First-principles data

Q: What does r2SCAN+rVV10 give for O7STi2 [I4/mcm]?
A: The total magnetic moment per atom is 0.00 μ_B/atom.